Calculated properties

Calculations on HfSiC<sub>2</sub> [R3m] (+1.5% axial strain in the [0001] direction) with HSE06 hybrid DFT yield a calculated smallest direct gap of 1.645 eV and a median energy of the optical transitions of 5.441 eV.
With WC, we obtain for Ru<sub>3</sub>Pt<sub>2</sub>NiAl<sub>2</sub> [P4/mmm] (+3.6% shear deformation between [001] and [110]) a calculated band gap of 0.00 eV.
As measured, unstrained NbS2 (2H, P63/mmc) has a band gap of 0 eV (a metal, no gap). Calculations on niobium disulfide [R-3m] ((0001) plane strained biaxially by +2.4%) with GFN1-xTB (tight binding) yield a calculated band gap of 0.00 eV.
With PET-OMAD-S (machine-learned potential), we obtain for Ca<sub>3</sub>RhCu [P2<sub>1</sub>/m] a formation energy of -0.20 eV/atom.